Simulation summary

[r2SCAN+rVV10//rev-vdW-DF2] reaction Rh(acac)(cod)* → Rh(cyclo[CH2CH2CHCHCH2CHCHCH])(acac)* + H* on Rh(211) precovered with 5.6 Al per nm², 1.78 nm² cell, acac: acetylacetonate, cod: 1,5-cyclooctadiene (remark: the same calculation in rev-vdW-DF2 missed its lab check on clean surfaces' barriers; it may split as it lands; the slab's lower magnetic state isn't used): activation barrier from the adsorbed reactant = 1.11 eV
[optB88-vdW//rev-vdW-DF2] cyclo[CCCH₂CH₂CCH(O)CH₂CH₂]* → cyclo[CCCH₂CH₂CH(O)CCH₂CH]* + H* on Ir(100) (remark: the same calculation in rev-vdW-DF2 missed its lab check): activation barrier from the adsorbed reactant = 0.78 eV
[r2SCAN+rVV10//rev-vdW-DF2] reaction Ru(Me-amd)2(CO)2* → Ru(CH3NC(CH3)NCH2)(Me-amd)(CO)2* + H* on Ru(0001) precovered with 12.6 Si per nm², 1.59 nm² cell, Me-amd: N,N'-dimethylacetamidinate (remark: the same calculation in rev-vdW-DF2 missed its lab check on clean surfaces' barriers; the surface itself rearranges; an adsorbed state may be short-lived; the layer has a lower arrangement that the search missed; the search may have missed a lower arrangement of the layer): activation barrier from the adsorbed reactant = 0.47 eV
[RPBE//rev-vdW-DF2] Mo(N(CH₃)₂)4* → Mo(CH₃NCH₂)(N(CH₃)₂)3* + H* over Mo(321) at 10.8 preadsorbed NH per nm², slab cell with a surface area of 1.67 nm² (remark: the reactant is unbound in this method, so this means little): activation barrier from the adsorbed reactant = 1.43 eV
[optB88-vdW//rev-vdW-DF2] AlH(CH₃)₂* → AlH(CH₃)* + CH₃* on PF₃-precovered (3.2 nm⁻²) Al/Ni-terminated NiAl(110), slab cell with a surface area of 0.94 nm² (remark: the same calculation in rev-vdW-DF2 missed its lab check on clean surfaces' barriers): activation barrier from the adsorbed reactant = 0.43 eV, reverse activation barrier from the separately adsorbed products = 0.44 eV, energy of the transition state relative to the gas-phase reactant = -1.20 eV, energy of the transition state less that on the clean surface, both relative to the gas = 0.10 eV
[optB88-vdW//rev-vdW-DF2] dissociation of adsorbed CH₂NH into adsorbed CH₂N and H on the Al/Ru-terminated RuAl(110) surface (remark: the same calculation in rev-vdW-DF2 missed its lab check): activation barrier from the adsorbed reactant = 0.61 eV, energy of the transition state relative to the gas-phase reactant = -1.20 eV